DFT results

Sc<sub>3</sub>InO<sub>6</sub> (R-3, rhombohedral) was studied in TM, where its electron effective mass equals 0.58 m_e.
Rh<sub>2</sub>Ni<sub>2</sub>MgIn<sub>3</sub> (Fmmm, orthorhombic) was studied in DFT-HSE06, where its volume equals 15.5 Å³/atom.
Zn<sub>2</sub>STe (I-42d, tetragonal) was studied in DFT-r2SCAN (remark: without LO-TO splitting), where its highest zone-center phonon equals 297 cm-1.
Rb<sub>2</sub>LuScS<sub>4</sub> (P-3m1, trigonal) was studied in DFT-r2SCAN, where its formation energy equals -2.07 eV/atom.
Within PBEsol+SOC, RuCo<sub>8</sub> (I4/mmm, tetragonal) is found to have a magnetic moment of 1.51 μB/atom.
Within WC, AgZnVO<sub>4</sub> (I-4, tetragonal) (remark: doubtful: it includes the strain energy of another functional's geometry) is found to have a formation energy of -1.57 eV/atom.
Within DFT-PBEsol, Y2HfIn2 (Immm) is found to have a volume of 26.1 Å³/atom.
ZnHg<sub>3</sub>Se<sub>4</sub> (Amm2, orthorhombic) was studied in DFT (LDA) (remark: without LO-TO splitting), where its highest zone-center phonon equals 199 cm-1.
VMo (Fd-3m, cubic) was studied in DFT-r2SCAN, where its lattice constant a equals 6.128 Å, its density equals 8.480 g/cm³ and its mean distance to the nearest neighbour equals 2.653 Å.
Cs2NaGaF6 (Fm-3m) was studied in B3LYP (remark: without LO-TO splitting), where its highest zone-center phonon equals 482 cm-1.
Within DFT-PBEsol, NaInSe<sub>2</sub> (P-3m1, trigonal) (ε<sub>biax</sub> = -2% in the (0001) plane) is found to have a theoretical smallest direct gap of 1.178 eV.
La<sub>3</sub>RuZn<sub>2</sub> (P4/mmm, tetragonal) (ε<sub>biax</sub> = -0.8% in the (001) plane) was studied in OFR2, where its density of states within about 0.2 eV of the Fermi level equals 1.033 states/eV per atom, its energy relative to the unstrained cell equals 1.010 meV/atom and its mean in-plane stress, positive in tension equals -0.538 GPa.
Within DFT-r2SCAN, Al5As4Sb (I-4m2) is found to have a bulk modulus of 71 GPa.
WVSiGe3 (Amm2) was studied in DFT-r2SCAN, where its volume equals 14.4 Å³/atom.
Within DFT (LDA), Hf<sub>2</sub>CN<sub>4</sub> (P-3m1, trigonal) is found to have a lowest optical phonon at the zone centre (negative if imaginary) of 115.6 cm⁻¹.
Rb<sub>2</sub>CaCdAs<sub>2</sub> (P-4m2, tetragonal) was studied in PET-MAD-S 1.6 (machine-learned potential), where its lowest optical phonon at the zone centre (negative if imaginary) equals 63.28 cm⁻¹, its mean lattice thermal conductivity at 300 K equals 1.314 W/(m K), its lattice thermal conductivity across the c axis at 300 K equals 1.515 W/(m K), its lattice thermal conductivity along the c axis at 300 K equals 0.913 W/(m K) and its mean lattice thermal conductivity at 300 K with a single isotope of each element equals 1.327 W/(m K).
YMn2Ga2 (I4/mmm, #139) was studied in PET-OMat-S (machine-learned potential) (remark: not the ground state), where its formation energy equals -0.29 eV/atom.
ZrTiB4 (P6/mmm) (2 + 2 superlattice) was studied in DFT-HSE06, where its density of states within about 0.4 eV of the Fermi level equals 0.098 states/eV per atom.
ZnLaNi2As2 (P-3m1) (on the lattice of MgLaNi2As2) was studied in DFT-r2SCAN, where its resistivity from phonons at 300 K (in the basal plane) equals 83.64 μΩ cm, its resistivity from phonons at 300 K (along c) equals 98.01 μΩ cm, its electron-phonon coupling constant λ equals 0.839 and its electrons' mean free path at 300 K equals 2.533 nm.
chalcopyrite MgSnP<sub>2</sub> (+1.2% uniaxial deformation along [110]) was studied in SevenNet-l3i5 (machine-learned potential), where its energy relative to the unstrained cell equals 0.800 meV/atom and its uniaxial stress, positive in tension equals 0.841 GPa.
ZrNbSiC (P-6m2) was studied in PET-MAD-S 1.6 (machine-learned potential) (remark: without LO-TO splitting), where its highest zone-center phonon equals 582 cm-1.
Within MACE-MPA-0 (machine-learned potential), ScInAl<sub>2</sub>N<sub>4</sub> (C2/m, monoclinic) is found to have a shear modulus (Hill average) of 126.4 GPa, a Young's modulus (Hill average) of 315.2 GPa, a Poisson's ratio (Hill average) of 0.246, a longitudinal speed of sound in a polycrystal of 8.322 km/s, a transverse speed of sound in a polycrystal of 4.828 km/s and an elastic Debye temperature of 732.6 K.
Within r2SCAN+D3(BJ), silver aluminium selenide (P3m1, trigonal) (remark: without LO-TO splitting) is found to have a highest zone-center phonon of 369 cm-1.
Within MACE-MPA-0 (machine-learned potential), FeIr<sub>3</sub> (Fmmm, orthorhombic) is found to have a highest zone-centre vibration of the computed cell of 203.1 cm⁻¹.